Simulation summary

formula  space group  case  functional  result  experiment
GeS  C2/m  -  r2SCAN+D4  density 3.64 g/cm³; energy above competing phases 32 meV/atom  GeS (amorphous): density = 3.31 g/cm³ (freshly precipitated powder)
SnPtZr  F-43m  -  DFT (r2SCAN)  density 10.37 g/cm³; energy above competing phases -267 meV/atom; cohesive energy 6.03 eV/atom  -
Si<sub>8</sub>Sb<sub>6</sub>As<sub>8</sub>Te<sub>9</sub>  P312  -  r2SCAN+D4  density 5.00 g/cm³; energy above competing phases 16 meV/atom  -
Pb<sub>3</sub>Sr  R-3m  -  DFT (r2SCAN)  density 7.91 g/cm³; energy above competing phases 143 meV/atom; states at Fermi level 0.31 per eV per atom  -
CaGe<sub>2</sub>S<sub>2</sub>  P-3m1  -  r2SCAN+rVV10  density 3.45 g/cm³; energy above competing phases 33 meV/atom; cohesive energy 4.39 eV/atom; states at Fermi level 0.01 per eV per atom  -
Tl4TiSnO6  P-1  -  r2SCAN+U  density 8.76 g/cm³; energy above competing phases 29 meV/atom  -
SnGeTe<sub>2</sub>  R3m  -  DFT (r2SCAN)  density 6.08 g/cm³; energy above competing phases 35 meV/atom; cohesive energy 3.05 eV/atom  -
Y3Al3V2O12  Ia-3d  -  DFT (r2SCAN)  density 4.71 g/cm³; energy above competing phases 4 meV/atom; cohesive energy 6.72 eV/atom  -
CrB3  R-3m  -  DFT (r2SCAN)  density 4.76 g/cm³; energy above competing phases 62 meV/atom; cohesive energy 5.75 eV/atom; states at Fermi level 0.34 per eV per atom  -
KLi2BaBi2Te2  P4mm  -  r2SCAN+rVV10  density 5.58 g/cm³; energy above competing phases 57 meV/atom; cohesive energy 3.12 eV/atom; states at Fermi level 0.21 per eV per atom  -
PdBi  P63/mmc  -  r2SCAN+rVV10  density 11.75 g/cm³; energy above competing phases -44 meV/atom; cohesive energy 3.80 eV/atom; states at Fermi level 0.42 per eV per atom  density = 11.88 g/cm³ (sobolevskite, X-ray density)
Na<sub>2</sub>KPO<sub>4</sub>  Pna2<sub>1</sub>  -  DFT (r2SCAN)  density 2.70 g/cm³; cohesive energy 4.60 eV/atom  -
TlBa2Hg2V3O12  I41/acd  -  DFT (r2SCAN)  density 6.50 g/cm³; energy above competing phases 39 meV/atom; cohesive energy 5.01 eV/atom  -
YNbO4  P2/c  -  DFT (r2SCAN)  density 5.57 g/cm³; energy above competing phases -109 meV/atom; cohesive energy 7.11 eV/atom  YNbO4 (C2/c): density = 5.52 g/cm³
Zn<sub>3</sub>CuLuCaAs<sub>4</sub>  P3m1  -  DFT (r2SCAN)  density 6.48 g/cm³; energy above competing phases 25 meV/atom; cohesive energy 3.38 eV/atom  -
PbHfTiSnO6  R3m  -  DFT (r2SCAN)  density 8.00 g/cm³; energy above competing phases 98 meV/atom; cohesive energy 6.02 eV/atom  -
Mg<sub>7</sub>Dy  I4/mmm  -  DFT (r2SCAN)  density 2.89 g/cm³; energy above competing phases 10 meV/atom; states at Fermi level 0.48 per eV per atom  -
Ba2AgAs  Fm-3m  -  r2SCAN+rVV10  density 6.00 g/cm³; energy above competing phases 79 meV/atom; cohesive energy 3.54 eV/atom  -
InSn3As  Cc  -  r2SCAN+rVV10  density 5.61 g/cm³; energy above competing phases 97 meV/atom; cohesive energy 3.27 eV/atom; states at Fermi level 0.00 per eV per atom  -
Bi<sub>2</sub>Sb<sub>2</sub>C<sub>3</sub>H<sub>6</sub>Te<sub>5</sub>Cl<sub>2</sub>  P1  -  DFT (r2SCAN)  density 4.97 g/cm³; energy above competing phases 23 meV/atom; cohesive energy 3.33 eV/atom  -
Cd<sub>6</sub>Cs<sub>6</sub>Te<sub>11</sub>  P1  ISPIN = 1  r2SCAN+rVV10  density 5.13 g/cm³; cohesive energy 2.61 eV/atom  -
SiB<sub>2</sub>S<sub>3</sub>  R-3m  -  DFT (r2SCAN)  density 1.87 g/cm³; energy above competing phases 35 meV/atom; cohesive energy 4.86 eV/atom  -
Cs2Cd3Se3S  C2  no spin  DFT (r2SCAN)  density 4.98 g/cm³; cohesive energy 2.74 eV/atom  -
TaLaO<sub>4</sub>  Pna2<sub>1</sub>  -  DFT (r2SCAN)  density 7.75 g/cm³; energy above competing phases -53 meV/atom; cohesive energy 7.39 eV/atom  -